First-principles data

r2SCANh gives Al₂VO₅ (C2/c) a net magnetic moment of 0.0 μB/atom.
r2SCAN+rVV10 gives SbTe₂Se₆ (C2/m) a shear modulus of 14 GPa and a Young's modulus of 37 GPa.
r2SCAN+rVV10 gives Lu₂(CN₂)₃ (lutetium carbodiimide) (R32) a net magnetic moment of 0.0 μB/atom.
r²SCAN gives ordered Zr₀.₂₅Ti₀.₇₅N (Cmmm) a formation energy of -1.9 eV/atom.
r2SCANh predicts that Bi₂TeO₆ (P2₁/c) has a net magnetic moment of 0.0 μB/atom.
r²SCAN gives Zr₄Pd₂N (Fd3̄m) a root-mean-square Fermi velocity of 2.09 10⁵ m/s, a plasma frequency along a of 2.04 eV, a plasma frequency along b of 2.04 eV and a plasma frequency along c of 2.04 eV.
r²SCAN predicts that Na₃Cd₂Cl₇ (Cmc2₁) has a density of 3.13 g/cm³, an energy above competing phases of 21 meV/atom and a cohesive energy of 2.93 eV/atom.
r²SCAN gives Hf2Pd9Hg (P4/mmm) a volume of 16 Å³/atom.